Q: What does LAK on r2SCAN geometries give for an O atom (bonded to 3 In at 2.08 to 2.27 Å) in amorphous oxide with a metal composition of In:Ga:Zn = 10:1:1 (defect-free, melt-quenched sample 1) (remark: such values missed their lab check; a learned potential made the glass)?
A: The quadrupole coupling C_Q of ¹⁷O is -2.60 MHz.

Q: What does LAK on r2SCAN geometries give for an O atom (bonded to 1 Ga and 3 Zn; to 1 Ga and 2 Zn without the defect; 3.09 Å from the defect) at interstitial H (charge -1; as H on metal; nearest metals Zn at 1.6 Å, Ga at 1.7 Å, Zn at 3.0 Å, Zn at 3.2 Å and Ga at 3.3 Å) in amorphous InGaZnO4 (a-InGaZnO4) (remark: such values missed their lab check; a learned potential made the glass; usually not the lowest form at this charge)?
A: The quadrupole coupling C_Q of ¹⁷O is 3.29 MHz.

Q: What does HSE06 on r2SCAN geometries give for an O atom (bonded to 2 In, 1 Ga and 1 Zn; 3.97 Å from the defect) at interstitial H (charge -1; as a hydroxyl; nearest metals Zn at 2.7 Å, Ga at 2.7 Å, Zn at 2.7 Å, In at 2.8 Å and In at 3.0 Å) in amorphous oxide with a metal composition of In:Ga:Zn = 4:2:3 (remark: such values missed their lab check; a learned potential made the glass; metals trap two of the electrons, and in HSE06 such forms are almost never as stable as charge +1; includes a lasting rearrangement of the glass; the sign means little, as η is near 1)?
A: The quadrupole coupling C_Q of ¹⁷O is 1.37 MHz.

Task: estimate the LAK on r2SCAN geometries result for an O atom (bonded to 2 Ga and 1 Zn; 3.06 Å from the defect) at an O vacancy (charge 0; the missing O was bonded to 3 Ga; nearest metals Ga at 1.6 Å, Ga at 1.7 Å, Ga at 2.4 Å, Ga at 2.8 Å and Zn at 3.1 Å) in a-GaZnO (Ga:Zn = 2:1) (remark: such values missed their lab check; a learned potential made the glass; includes a lasting rearrangement of the glass; the sign means little, as η is near 1).
Answer: quadrupole coupling C_Q of ¹⁷O -4.02 MHz